DFT results

At the DFT (LDA) level, a 5-layer stack of WS2 in AbA CaC AcA CaC AcA stacking (sites lettered from the bottom, anions in capitals) (remark: not checked against measurements) shows a VBM relative to the vacuum level above of -5.289 eV and a CBM energy referenced to the top-surface vacuum level of -4.355 eV.